Within r2SCAN+rVV10, Mn(OH)Br [P3m1] is found to have a maximum atomic magnetic moment μ_max of 4.21 μB, a magnetisation μ0M of 0.00 T and a min(E_non-FM) − EFM of -8.3 meV per magnetic atom.
Within r2SCAN+U, KNiCoF6 [Pmmm] is found to have a maximum atomic magnetic moment μ_max of 3.11 μB, a magnetisation μ0M of 0.00 T and a min(E_non-FM) − EFM of -136 meV per magnetic atom.